First-principles data

crystal	symmetry	case	theory	remark	result
zinc-blende BN	-	substitutional Mg on the B site neighboring substitutional Mg on the B site, charge 0, spin 1, about C2v symmetry, nucleus: N with 2 B at 1.46 to 1.47 Å and 2 Mg at 1.86 Å, with the most spin	PBEsol on HSE06 geometries	probably depends on the cell's size; a mean over unlike nuclei or directions	isotropic ¹⁴N hyperfine coupling a 4.12 MHz; axial ¹⁴N hyperfine coupling b (A∥ = a + 2b) 9.62 MHz; net spin on the atom (in its Voronoi cell) 0.381 electrons
wurtzite GaN	P63mc	Mn on Ga's site next to a vacancy of N, charge +2, spin 3/2, about Cs symmetry, nucleus: N with 1 Mn at 1.91 Å and 3 Ga at 1.98 to 1.99 Å, 1.91 Å from the atom with the most spin	PBEsol on HSE06 geometries	may be spin-contaminated	isotropic ¹⁴N hyperfine coupling a -3.08 MHz; axial ¹⁴N hyperfine coupling b (A∥ = a + 2b) -1.49 MHz; quadrupole coupling eQVzz/h of ¹⁴N 0.76 MHz; net spin on the atom (in its Voronoi cell) 0.001 electrons
AlN	-	vacant N site neighboring substitutional Si on the Al site, charge -3, spin 1/2, about Cs symmetry, nucleus: N with 3 Al at 1.80 to 1.82 Å, 2.66 Å from the atom with the most spin, mean of 2 alike	r2SCAN on HSE06 geometries	in a test radical the isotropic part was over 25% off the all-electron value	isotropic ¹⁴N hyperfine coupling a 30.1 MHz; axial ¹⁴N hyperfine coupling b (A∥ = a + 2b) 4.69 MHz